{"compound": "second intermediate in the aqueous oxidation of the Si-H bond of SiHF2-H by HO2⁻", "system": "3 further explicit waters, etchant at 1 mol/L, multistep oxidation; at this point: adduct", "method": "B3LYP-D4/C-PCM", "distance between the central Si and the leaving H [Å]": 1.474, "new Si–O bond length [Å]": 1.920, "entering group–reaction centre–leaving group bond angle [degrees]": 86}
{"compound": "cubic CoSi2 (cobalt disilicide)", "space_group": "Fm-3m", "system": "off-stoichiometric, +0.2 at.% Si", "method": "PBEsol + transition-state theory with r2SCAN vibrations", "remark": "the same calculation in r2SCAN missed its lab check on diffusion in compounds; the vibrations may not be converged with the k-points; a lower path may exist", "log10 D_Co (cm²/s) at 100 °C, net transport, not tracer": -38.2, "log10 D_Co (cm²/s) at 300 °C, net transport, not tracer": -26.1, "log10 D_Co (cm²/s) at 400 °C, net transport, not tracer": -22.7}
{"compound": "an O vacancy near the interface of SiO2 on Si3N4", "system": "0.2 Å into the amorphous Si3N4 from interface 1, at a site bonded to 2 Si", "method": "hybrid DFT (HSE06)", "remark": "one site in one model; the carrier is trapped on other atoms nearby; the defect moves or rebonds away from this site; this method missed its lab check", "effective correlation energy U for defect charge q = 0 [eV]": 4.25}
{"compound": "Langmuir–Hinshelwood step MoO2Cl2* + AlH2* → AlH2Cl* + MoO2Cl* on Mo(110)", "method": "rev-vdW-DF2", "remark": "this method puts whole depositions too far uphill", "ΔE of reaction with adsorbates at infinite separation [eV]": -0.16}
{"compound": "gaseous ClOF", "system": "name: fluorooxochlorine", "method": "PBE0-D3(BJ)//ωB97X-D3(BJ)", "remark": "not checked against measurements", "vertical ionization energy [eV]": 10.74, "AIE [eV]": 10.57, "VEA [eV]": 0.55, "adiabatic electron affinity (EA_a) [eV]": 3.01, "VDE of the anion [eV]": 4.11}
{"compound": "phosphorus-doped 3C-SiC (F-43m) with [P_C] = 4.5×10²⁰ cm⁻³ (0.926% of that sublattice)", "system": "periodic neutral impurities, r2SCAN lattice of the undoped host, spin-orbit coupling neglected", "method": "DFT (r2SCAN)", "remark": "not checked against measurements", "band velocity at the Fermi surface normalized to the undoped band's (corrected for the dopant array's band folding)": 1, "Bloch spectral weight of the unfolded band at the Fermi level EF [%]": 95, "P-projected weight of the band at EF [%]": 1.4, "contribution of the replaced host atom to the band at the Fermi surface before doping [%]": 0.3}
{"compound": "Ca atom dissolved interstitially in amorphous Si4O5N2", "system": "net charge 0, mean of per-cell minimum-energy sites", "method": "HSE06 on r2SCAN geometries", "remark": "not checked against measurements; a learned potential made the glass", "insertion energy relative to an isolated Ca atom [eV]": -3.75}
{"compound": "pre-reaction complex of the gas-phase oxidative addition Co(CO)3 + SiH2Cl2 → Co(SiH2Cl)Cl(CO)3", "system": "spin multiplicity 2", "method": "PW6B95-D3(BJ)//ωB97X-D3(BJ)", "remark": "not checked against measurements", "H_rel (298 K, separated reactants as zero) [kJ/mol]": -48.6}
{"compound": "elementary step SiI3N(C(CH3)(NCH3))(CH3)* → SiI3* + Me-amd* over Si-terminated RhSi(011) (structure type MnP, b < a < c setting)", "system": "Me-amd: N,N'-dimethylacetamidinate", "method": "harmonic transition-state theory on r2SCAN+rVV10//rev-vdW-DF2", "remark": "the same calculation in rev-vdW-DF2 missed its lab check on barriers; only an estimate, as no saddle converged; a reactant or product has no intact minimum; further bonds break past the saddle", "log10 of the reactive sticking coefficient at 300 °C": -0.1}
{"compound": "β-Si3N4(0001) with Cl and NH coverages of 6.0 and 6.0 nm⁻²", "system": "etch step (*N)2(*NH)SiCl + HF(g) + HF(g) → (*N)2(*NH)SiF + HCl(g) + HF(g) (HF replacing Cl, with a second HF as the proton's relay), 1.50 nm² surface cell", "method": "r2SCAN+rVV10", "remark": "charges from the smooth valence density", "net atomic charge of the reacting Si in the TS from Bader analysis [e]": 3.04, "net atomic charge of the reacting Cl in the TS from Bader analysis [e]": -0.68}
{"compound": "pre-reaction complex of the gas-phase oxidative addition PtCl2(CO)2 + CH3CH2I → Pt(C2H5)Cl2I(CO)2", "system": "singlet state", "method": "ωB97M-V//ωB97X-D3(BJ)", "remark": "not checked against measurements", "H_rel (298 K, separated reactants as zero) [kJ/mol]": -26.7}
{"compound": "diamond-cubic germanium", "space_group": "Fd-3m", "system": "complex formed by a substitutional Si impurity and a substitutional N impurity, net magnetization 1 μB (q = 0), 0 μB (q = -1)", "method": "hybrid DFT (HSE06)", "remark": "such values missed their lab check", "relaxation energy in charge state 0, from the equilibrium geometry of charge state -1 [eV]": 0.32, "S (q = 0, from the q = -1 geometry)": 22, "energy of the effective phonon mode at charge 0, 1D configuration coordinate for the 0/-1 transition [meV]": 15, "relaxation energy in charge state -1, from the equilibrium geometry of charge state 0 [eV]": 0.30, "S (q = -1, from the q = 0 geometry)": 20, "energy of the effective phonon mode at charge -1, 1D configuration coordinate for the 0/-1 transition [meV]": 15}
{"compound": "the gas-phase reaction WF6 + B(OH)(OSiH3)2 → W(OB(OSiH3)2)F5 + HF", "system": "second reactant: a molecular model of boron's hydroxyl; surface modeled: silica", "method": "r2SCAN-D4//ωB97X-D3(BJ)", "remark": "not checked against measurements", "298 K activation enthalpy for the singlet channel measured from the separated-reactant asymptote [kJ/mol]": 71.6}
{"compound": "aqueous complexation reaction [Zn(H2O)6]2+ + C3H4N2 = [Zn(C3H4N2)(H2O)5]2+ + H2O", "system": "ligand, in any protonation state: pyrazole", "method": "r2SCAN-D4/SMD//B3LYP-D4 with no outer waters", "remark": "the same calculation in ωB97M-V/SMD missed its lab check; the method's mean absolute error on like measurements is 8.8 log units", "lg K for complex formation at 25 °C": 1.6}
{"compound": "orthorhombic NiSi (nickel monosilicide)", "space_group": "Pnma", "system": "Zr replacing Ni", "method": "PBEsol + defect scattering theory", "remark": "not checked against measurements", "Tr(Δρ0)/(3c) (c → 0) [μΩ cm per at.%]": 44.9}
{"compound": "wurtzite aluminum nitride", "system": "complex formed by a missing Al atom and O replacing N, charge -1, spin 1/2, about C1 symmetry, nucleus: Al with 4 N at 1.86 to 1.89 Å, 1.86 Å from the atom with the most spin", "method": "PBEsol on HSE06 geometries", "quadrupole coupling constant CQ(²⁷Al) [MHz]": 2.73, "Voronoi spin population of the atom [electrons]": 0.002}
{"compound": "amorphous In-Ga-Zn oxide (In:Ga:Zn = 2:1:1)", "system": "O atom (bonded to 1 In and 3 Ga; 3.06 Å from the defect) at an O vacancy (charge 0; the missing O was bonded to 2 Ga and 1 Zn; nearest metals Zn at 1.5 Å, Ga at 1.6 Å, Ga at 2.3 Å, Ga at 2.5 Å and Ga at 3.4 Å)", "method": "HSE06 on r2SCAN geometries", "remark": "such values missed their lab check; a learned potential made the glass", "¹⁷O quadrupolar coupling constant C_Q [MHz]": -1.86}
{"compound": "gaseous RuBr", "system": "name: ruthenium monobromide", "method": "r2SCAN-D4//ωB97X-D3(BJ)", "remark": "not checked against measurements; includes a large, rough spin-orbit shift; not a one-electron transition, so may not be a spectrum's first strong band", "VEA [eV]": 1.47, "VDE of the anion [eV]": 1.62}
{"compound": "formation of the SnI2⁺/Cl⁻ ion pair (cation rearranged) in electron collisions with free SnClI2 molecules", "method": "B2GP-PLYP-D3(BJ)//ωB97X-D3(BJ)", "remark": "not checked against measurements", "thermodynamic energy threshold E_thr at 0 K [eV]": 7.16}
{"compound": "reaction Ti(cyclo[CCHCHCHCH])(CH3)2(Cp)* → Ti(CH3)2(Cp)* + cyclo[CCHCHCHCH]* on N/Ti-terminated TiN(100)", "method": "harmonic transition-state theory on rev-vdW-DF2", "remark": "this method missed its lab check on barriers; only an estimate, as no saddle converged", "log10 of the rate constant of the forward reaction in s⁻¹ at 200 °C": 7.1, "log10 of the rate constant of the forward reaction in s⁻¹ at 300 °C": 8.3, "log10 of the rate constant of the forward reaction in s⁻¹ at 400 °C": 9.1}
{"compound": "gaseous SiHI", "system": "name: iodosilylene", "method": "ωB97X-D3(BJ)", "harmonic wavenumber of normal mode 1 of 3 in order of increasing frequency [cm^-1]": 376, "harmonic wavenumber of normal mode 2 of 3 in order of increasing frequency [cm^-1]": 765, "harmonic wavenumber of normal mode 3 of 3 in order of increasing frequency [cm^-1]": 2086}
{"compound": "gas-phase dissociative electron attachment e⁻ + SiMe3(Me-amd) → SiMe2(Me-amd) + CH3⁻", "system": "Me-amd: N,N'-dimethylacetamidinato", "method": "B2GP-PLYP-D3(BJ)//ωB97X-D3(BJ)", "remark": "not checked against measurements", "thermodynamic energy threshold E_thr at 0 K [eV]": 3.56}
{"compound": "cubic yttria", "system": "missing Y atom, charge -2, spin 1/2, on the Y site with 6 O at a mean 2.28 Å, about C1 symmetry, nucleus: Y with 6 O at 2.11 to 2.41 Å, 2.41 Å from the atom with the most spin", "method": "DD-PBE0 on HSE06 geometries", "remark": "this charge is never the stable one", "Voronoi spin population of the atom [electrons]": -0.005}
{"compound": "ZrPtSi", "space_group": "Pnma", "system": "r2SCAN structure, axes b < a < c", "method": "r2SCAN + spin-orbit coupling", "remark": "its Fermi surface is small, so slight doping could change this greatly", "(ρ₀λ)_a, constant mean free path [×10⁻¹⁶ Ω m²]": 193, "(ρ₀λ)_b, constant mean free path [×10⁻¹⁶ Ω m²]": 111, "ρλ along the c axis at constant λ [×10⁻¹⁶ Ω m²]": 179, "ρλ (constant λ, from direction-averaged σ) [×10⁻¹⁶ Ω m²]": 152}
{"compound": "interstitial H in amorphous In-Ga-Zn oxide (In:Ga:Zn = 5:1:6)", "system": "mean over sites", "method": "HSE06 (relaxed in HSE06) + transition-state theory with r2SCAN prefactors", "remark": "a learned potential made the glass; not checked against measurements; only 8 of 28 sites gave a value; in r2SCAN it would probably ionise first at some sites; a larger cell would probably lower r2SCAN's barrier at most sites", "log10(rate/s⁻¹) at T = 100 °C, hydroxyl formation from H bound to metal, lowest-barrier hop, defect charge -1": -2.4, "log10(rate/s⁻¹) at T = 250 °C, hydroxyl formation from H bound to metal, lowest-barrier hop, defect charge -1": 2.1, "log10(rate/s⁻¹) at T = 400 °C, hydroxyl formation from H bound to metal, lowest-barrier hop, defect charge -1": 4.6}
{"compound": "V_O defect in the Pt(111)–m-HfO2(010)–Pt(111) sandwich", "system": "interface #1, 9.7 Å from the electrode's outermost atomic layer, in the monoclinic phase of HfO2, CN = 3 (Hf), 9.4×10¹³/cm²", "method": "hybrid DFT (HSE06)", "remark": "one site in one model; includes a false magnetism of the electrode", "defect charge state in electronic equilibrium with the electrode [e]": 2, "number of electrons transferred from the defect to the electrode (Bader)": 0.83, "shortest distance between Hf atoms across the vacancy [Å]": 3.63}
{"compound": "Cl-covered Nb(110) (3.3 Cl atoms per nm² on the terrace)", "system": "etch step *NbCl + *Cl → NbCl2(g) (the Nb is an adatom, and takes Cl from the terrace), 1.23 nm² surface cell", "method": "transition-state theory on RPBE//r2SCAN+rVV10", "remark": "not checked against measurements; its electronic state is in doubt; the products lie above the transition state; the saddle may be that of another motion", "log10(k/s⁻¹) for barrier crossing at 25 °C": 6.5, "log10(k/s⁻¹) for barrier crossing at 250 °C": 9.3, "log10(k/s⁻¹) for barrier crossing at 600 °C": 10.7}
{"compound": "electron-impact fragmentation of RuI2(CO)4 gas into the cation RuI(CO)4⁺ and the atomic anion I⁻", "method": "r2SCAN-D4//ωB97X-D3(BJ)", "remark": "not checked against measurements", "thermodynamic energy threshold E_thr at 0 K [eV]": 6.67}
{"compound": "GaAs", "space_group": "F-43m", "system": "interstitial H at the As core of the 90° Shockley partial, Burgers vector 1/6⟨112⟩, line along ⟨110⟩, glide plane (111), core structure: glide set, with the double-period reconstruction, one defect per 16.0 Å of line", "method": "DFT (r2SCAN)", "d_min(H–X) in bulk, X = any neighboring atom, charge state +1 [Å]": 1.54, "Löwdin charge of H in the bulk, charge state +1 [e]": -0.03}
{"compound": "orthorhombic CaSi (calcium monosilicide)", "space_group": "Cmcm", "system": "missing Si atom", "method": "r2SCAN + dilute-defect thermodynamics", "remark": "not checked against measurements", "low-temperature effective formation energy at exact stoichiometry [eV]": 1.42}
{"compound": "a-TiO2 with an OH site density of 4.1 sites/nm²", "system": "reaction [C4H10O3P]H* + HfCl4 → [C4H10O3P]HfCl3* + HCl at a full inhibitor layer of butylphosphonic acid (bound by BuPO3H2 + OH* → PC4H10O3* + H2O; 3.4 per nm²), 1.46 nm² supercell", "method": "r2SCAN+rVV10", "remark": "not checked against measurements; an unconfirmed saddle; one patch of a glass that a learned potential made", "ETS relative to the separated reactants [eV]": -0.74, "activation barrier from the adsorbed state [eV]": 0.87}
{"compound": "dissociation of adsorbed CHNH2 into adsorbed NH2 and CH on the Si-terminated (112) surface of tetragonal WSi2", "method": "RPBE//rev-vdW-DF2", "remark": "the surface itself rearranges", "activation energy from the adsorbed reactant [eV]": 0.67}